Calculated properties

(111) L12 niobium trialuminide surface
functional: r²SCAN
surface energy γ: 0.9 J/m²

SrAuIn (space group Pnma)
functional: r2SCAN+rVV10, from the elastic constants
polycrystalline longitudinal sound velocity: 3.21 km/s
v_t (polycrystal): 1.61 km/s
elastic Debye temperature: 179 K